First-principles data

Formula	System	Functional	Remark	Shortest Al(adsorbate)-F(surface) bond length [Å]	Largest change in Al-Cl bond length on adsorption [Å]
AlMe2Cl adsorbed on TiN(111), with a full layer of F in the places of the next N	coverage 1.08 per nm², intact	r2SCAN+rVV10	an idealized termination	2.12	0.028